First-principles data

Formula  System  Method  Remark  Stable charge across the gap of amorphous InGaZnO4 [e]
In_Al point defect close to the interface of amorphous Al2O3 on amorphous InGaZnO4  5.1 Å from interface 1 in a-Al2O3, coordinated by 5 O  DFT-HSE06  one site in one model; shallow levels aren't counted  0.00
O vacancy with 2 F added, near the interface between amorphous SiO2 and the amorphous InGaZnO4 beneath it (model 2)  in the amorphous InGaZnO4, 0.5 Å away from interface 2  DFT-r2SCAN  one site in one model; shallow levels aren't counted  0.00